Calculations on a surface Hf atom (bonded to 6 O; 2.1 Å below the adsorbate-free surface's top heavy atom) beside the adsorbed product of the step O-H* + (O)2Hf(NMe2)2* → (O)3Hf(NMe2)* + HNMe2 (earlier: Hf(NMe2)4 binds at O-H and loses NMe2 as HNMe2, then the grafted group loses NMe2 as HNMe2 to another O-H) on hydroxylated monoclinic HfO2(-111), with 2.3 terminal OH and 2.3 bridging OH per nm² (coverage 0.76 per nm²) with r²SCAN ΔSCF on r²SCAN+rVV10 geometries (remark: its lab check passed, but had no case like this; its calibration, in a metal, may not carry over; the product may have lower forms; less sure for a transition metal in a compound) yield a Hf 4f7/2 core-electron binding energy (CEBE) from the adsorbate-free substrate's vacuum level on a scale anchored to one measured line of 21.30 eV.